{"formula": "IrSc2Ge3", "sg": "Cm, No. 8", "xc": "r²SCAN", "Sc 3d PDOS at E_F (states/eV/Sc atom)": 0.72, "Ir 5d PDOS at E_F (states/eV/Ir atom)": 0.36, "Ge 4s PDOS at E_F (states/eV/Ge atom)": 0.046, "Ge 4p PDOS at E_F (states/eV/Ge atom)": 0.27}
{"formula": "Zn2BaF7", "sg": "P21/c, No. 14", "xc": "r²SCAN", "average Ba Bader charge [e]": 1.77, "average Zn Bader charge [e]": 1.64, "average F Bader charge [e]": -0.72}
{"formula": "MnSiN2 (manganese silicon nitride)", "sg": "Pna21, No. 33", "xc": "r²SCAN", "modulus of elasticity in shear [GPa]": 97.0, "Young's modulus E [GPa]": 249, "lateral contraction ratio ν": 0.28, "ρ [g/cm^3]": 4.31, "K [GPa]": 193, "universal elastic anisotropy index": 0.10, "experimental value": "density 4.22 g/cm³ (β-NaFeO2 type, directly measured, not X-ray)"}
{"formula": "Au2Tb5Sb", "sg": "I4/mcm, No. 140", "xc": "r²SCAN", "absorption cross section per particle volume (C_abs/V) for a small sphere immersed in water, 400 to 700 nm [μm²/μm³]": 24, "absorption cross section per particle volume (C_abs/V) for a small sphere immersed in water, 700 to 1350 nm [μm²/μm³]": 6.3}